Calculated properties

rhombohedral Sc₄Pt₂AuAg in R3̄m, No. 166, (112̄0) face, 7.0-Å-thick slab by r2SCAN meta-GGA => surface formation energy 1.2 J m⁻²
rhombohedral Rh₂AgSn₄ in R3̄m, No. 166, (101̄1) face, 7.3-Å-thick slab by TM (remark: doubtful: it includes the strain energy of another functional's geometry) => surface formation energy 1.0 J m⁻²
tetragonal ScPt₂Si₂ in P4/nmm, No. 129, (100) face, 5.8-Å-thick slab by HSE06 hybrid DFT (remark: doubtful: it includes the strain energy of another functional's geometry) => surface formation energy 1.7 J m⁻²
cubic Y₂RuCo in Fm3̄m, No. 225, (110) face, 7.1-Å-thick slab by PBEsol+SOC => surface formation energy 1.7 J m⁻²
orthorhombic FeCoNi₃ in Cmcm, No. 63, (001) face, 13.9-Å-thick slab by DFT (PBEsol) => surface formation energy 2.8 J m⁻²
orthorhombic TiRh₂ in Pnma, No. 62, (100) face, 10.5-Å-thick slab by PET-MAD-S 1.6 (machine-learned potential) => surface formation energy 2.6 J m⁻²
tetragonal ordered CoGa₀.₂Al₀.₈ in P4/mmm, No. 123, (110) face, 6.0-Å-thick slab by HSE06 hybrid DFT (remark: doubtful: it includes the strain energy of another functional's geometry) => surface formation energy 2.4 J m⁻²
Hf2Ni2Sn in P42/mnm, (101) surface, 9.7 Å film by r2SCAN meta-GGA => surface formation energy 1.8 J m⁻²
ZrTiN2 in P-3m1, (10-10) surface, 6.3 Å film by PET-MAD-S 1.6 (machine-learned potential) => surface formation energy 2.8 J m⁻²
NaN3 in R-3m, (10-10) surface, 6.3 Å film by rev-vdW-DF2 (remark: doubtful: it includes the strain energy of another functional's geometry) => surface formation energy 0.5 J m⁻²
cubic PtS₂ (platinum(IV) sulfide) in Fd3̄m, No. 227, (001) face, 10.0-Å-thick slab by TPSS (remark: doubtful: it includes the strain energy of another functional's geometry) => surface formation energy 0.8 J m⁻²
rhombohedral Mn₂ZnC in R3m, No. 160, (112̄0) face, 4.2-Å-thick slab by DFT (PBEsol) => surface formation energy 2.4 J m⁻²
tetragonal Zr₂Rh₂Au in P4/mbm, No. 127, (100) face, 11.0-Å-thick slab by HISS (remark: doubtful: it includes the strain energy of another functional's geometry) => surface formation energy 1.9 J m⁻²
La2BiTe in R-3m, (11-20) surface, 6.9 Å film by HSE06 hybrid DFT (remark: doubtful: it includes the strain energy of another functional's geometry) => surface formation energy 0.8 J m⁻²
tetragonal ScNbGe in P4/nmm, No. 129, (001) face, 7.4-Å-thick slab by HSE06 hybrid DFT (remark: doubtful: it includes the strain energy of another functional's geometry) => surface formation energy 1.1 J m⁻²
tetragonal Ru₂IrSi₃ in P4/mmm, No. 123, (101) face, 8.4-Å-thick slab by r2SCAN+SOC (remark: doubtful: it includes the strain energy of another functional's geometry) => surface formation energy 1.8 J m⁻²
Bi2CuO4 in I4/mmm, (100) surface, 5.9 Å film by DFT-LDA (remark: doubtful: it includes the strain energy of another functional's geometry) => surface formation energy 1.1 J m⁻²
tetragonal TiMoN in P4/nmm, No. 129, (100) face, 6.1-Å-thick slab by PET-MAD-S 1.6 (machine-learned potential) => surface formation energy 3.2 J m⁻²
ZrNi4P2 in P42/mnm, (001) surface, 3.5 Å film by DFT (PBEsol) => surface formation energy 2.2 J m⁻²
TaAl in P63/mmc, (11-20) surface, 8.7 Å film by DFT (PBEsol) => surface formation energy 2.3 J m⁻²
tetragonal CoNi₄Cu in P4/mmm, No. 123, (101) face, 4.8-Å-thick slab by EAM (force field) => surface formation energy 2.0 J m⁻²
rhombohedral Co₂AgCu in R3m, No. 160, (112̄0) face, 5.2-Å-thick slab by HSE06 hybrid DFT (remark: doubtful: it includes the strain energy of another functional's geometry) => surface formation energy 1.2 J m⁻²
W4Mo in I4/m, (100) surface, 10.6 Å film by EAM (force field) => surface formation energy 2.8 J m⁻²
hexagonal Ti₄GaSn in P6̄m2, No. 187, (112̄0) face, 6.9-Å-thick slab by HSE06 hybrid DFT (remark: doubtful: it includes the strain energy of another functional's geometry) => surface formation energy 1.8 J m⁻²